Q: What does derived from diffusion Monte Carlo on cohesion (with LDA's fixed nodes) and from the RPA on formation and cohesion (on r2SCAN's orbitals) give for As2Te2Se in R-3m?
A: The shortfall of the RPA's cohesive energy is 0.07 eV per atom.

Task: estimate the r2SCANh result for Cs4SnGe6Si2 in Cm.
Answer: net magnetic moment 0.00 μB per atom

Q: What does r2SCANh give for Ag2TeO3 in P21/c?
A: The net magnetic moment is 0.00 μB per atom.

Task: estimate the r2SCAN result for Sc3MgSi in P4/nmm.
Answer: volume 21.4 Å³ per atom